First-principles data

Mg8SbAs3N2 (Amm2) / PET-OMAD-S (machine-learned potential) / maximum phonon frequency at Γ (simulation cell): 561.6 cm^-1 / energy of mixing ΔE_mix (reference states: Mg4Sb2N and Mg4As2N, both in space group I4/mmm): 13.43 meV/atom
CuNaRbAs (Ama2) / DFT-r2SCAN / maximum phonon frequency at Γ (simulation cell): 281.2 cm^-1
SiGe7 (Amm2) / DFT-r2SCAN / maximum phonon frequency at Γ (simulation cell): 401.8 cm^-1 / enthalpy of mixing ΔH_mix with respect to pure I4/mmm silicon and I4/mmm germanium: 5.742 meV/atom
Bi2Ni2SrBa3O12 (P-4m2) / PET-OMAD-S (machine-learned potential) / maximum phonon frequency at Γ (simulation cell): 555.0 cm^-1 / energy of mixing ΔE_mix (reference states: Ba2NiBiO6 and Sr2NiBiO6, both in space group Fm-3m): 1.227 meV/atom
MnRbKF5 (Pmmm) / CHGNet 0.3.0 (machine-learned potential) / maximum phonon frequency at Γ (simulation cell): 432.4 cm^-1
Sn2In6Ag2Au5Cu (Fmm2) / PET-MAD-S 1.6 (machine-learned potential) / maximum phonon frequency at Γ (simulation cell): 162.7 cm^-1 / energy of mixing ΔE_mix (reference states: Au3AgIn3Sn and Cu3AgIn3Sn, both in space group Pmm2): 10.96 meV/atom
Hg3BeTe3S (Pm) / DFT-PBEsol / maximum phonon frequency at Γ (simulation cell): 473.1 cm^-1 / energy of mixing ΔE_mix (reference states: BeHg3Te4 and BeHg3S4, both in space group Amm2): 26.52 meV/atom
Zr4CaSr3O12 (P-42m) / rigid-ion Morse (force field) / maximum phonon frequency at Γ (simulation cell): 948.0 cm^-1
Cu2PbSr3O6 (C2) / MACE-MPA-0 (machine-learned potential) / maximum phonon frequency at Γ (simulation cell): 476.8 cm^-1
Fe3LaCaSrO9 (P3m1) / SevenNet-l3i5 (machine-learned potential) / maximum phonon frequency at Γ (simulation cell): 503.4 cm^-1
HgSb2SeSCl2 (Cm) / PET-OMat-S (machine-learned potential) (remark: doubtful: it relaxed to a cell whose proportions differ from the given one's by over 8%) / maximum phonon frequency at Γ (simulation cell): 298.5 cm^-1
CdZn2PbSSe3 (Pmm2) / PET-OMAD-S (machine-learned potential) / maximum phonon frequency at Γ (simulation cell): 273.9 cm^-1
TaW4Al6 (Amm2) / PET-OMAD-S (machine-learned potential) / maximum phonon frequency at Γ (simulation cell): 428.9 cm^-1
Al2TeSeS3 (Cm) / SevenNet-0+D3(BJ) (machine-learned potential) / maximum phonon frequency at Γ (simulation cell): 437.1 cm^-1
GaIn3MgBa (P3m1) / MACE-MPA-0 (machine-learned potential) / maximum phonon frequency at Γ (simulation cell): 146.9 cm^-1 / energy of mixing ΔE_mix (reference states: BaMgGa4 and BaMgIn4, both in space group P6/mmm): 12.13 meV/atom
NaAgBi2W4O16 (Cm) / MACE-MPA-0 (machine-learned potential) / maximum phonon frequency at Γ (simulation cell): 855.9 cm^-1 / energy of mixing ΔE_mix (reference states: AgBiW2O8 and NaBiW2O8, both in space group C2/m): -0.127 meV/atom
NbVSn2S6Se2 (Cm) / PET-OMat-S (machine-learned potential) / maximum phonon frequency at Γ (simulation cell): 352.7 cm^-1 / energy of mixing ΔE_mix (reference states: VSnS3Se and NbSnS3Se, both in space group Ima2): 1.637 meV/atom
SnRb2Br5Cl (I4mm) / DFT-r2SCAN / maximum phonon frequency at Γ (simulation cell): 278.8 cm^-1 / energy of mixing ΔE_mix (reference states: Rb2SnBr6 and Rb2SnCl6, both in space group Fm-3m): 2.855 meV/atom
Zr4Cu4AlGa3 (P-43m) / DFT-PBEsol / maximum phonon frequency at Γ (simulation cell): 311.5 cm^-1 / ν (Hill average): 0.278 / polycrystalline longitudinal sound velocity: 5.529 km s⁻¹ / speed of sound (shear waves, polycrystal): 3.064 km s⁻¹ / ΘD (elastic): 392.5 K
HfZr2SiO8 (I-4) / MACE-MPA-0 (machine-learned potential) / maximum phonon frequency at Γ (simulation cell): 773.1 cm^-1 / energy of mixing ΔE_mix (reference states: ZrHfO4 and ZrSiO4, both in space group I41/a): -0.268 meV/atom
TiRuBi2O8 (Amm2) / SevenNet-0 (machine-learned potential) / maximum phonon frequency at Γ (simulation cell): 736.9 cm^-1
As2Te2S (C2/m) / PET-OMat-S+D3(BJ) (machine-learned potential) / maximum phonon frequency at Γ (simulation cell): 253.1 cm^-1 / energy of mixing ΔE_mix (reference states: As2Te3 and As2S3, both in space group C2/m): 38.26 meV/atom
Au8AgCuBa4Sb6 (I-42m) / MACE-MPA-0 (machine-learned potential) / maximum phonon frequency at Γ (simulation cell): 146.1 cm^-1 / energy of mixing ΔE_mix (reference states: Ba2AgAu4Sb3 and Ba2CuAu4Sb3, both in space group P-4m2): -2.872 meV/atom
GeSb3 (R-3m) / DFT-PBEsol / maximum phonon frequency at Γ (simulation cell): 148.9 cm^-1
AlLaSiO5 (C2/c) / DFT-PBEsol / maximum phonon frequency at Γ (simulation cell): 934.0 cm^-1
Cs2VF2Br4 (I4/mmm) / MACE-MPA-0+D3(BJ) (machine-learned potential) (remark: doubtful: it relaxed to a cell whose proportions differ from the given one's by over 8%) / maximum phonon frequency at Γ (simulation cell): 610.5 cm^-1
NaK2P (P63mc) / DFT-r2SCAN / maximum phonon frequency at Γ (simulation cell): 216.2 cm^-1
Mg2AlGa3O8 (Cm) / DFT-PBEsol / maximum phonon frequency at Γ (simulation cell): 711.5 cm^-1 / energy of mixing ΔE_mix (reference states: MgAl2O4 and MgGa2O4, both in space group R3m): -4.917 meV/atom / harmonic mean of the directional hole effective masses: 2.083 m_0
HgCd2C3N6 (C2/m) / DFT-PBEsol / maximum phonon frequency at Γ (simulation cell): 2016 cm^-1
Na3KOBr2 (Immm) / MACE-MPA-0 (machine-learned potential) / maximum phonon frequency at Γ (simulation cell): 350.7 cm^-1
Al2Co3WTi2Ge (Pm) / PET-OMat-S (machine-learned potential) / maximum phonon frequency at Γ (simulation cell): 406.8 cm^-1
Ru3Nb2TaGeSi2 (Amm2) / PET-MAD-S 1.6 (machine-learned potential) / maximum phonon frequency at Γ (simulation cell): 400.0 cm^-1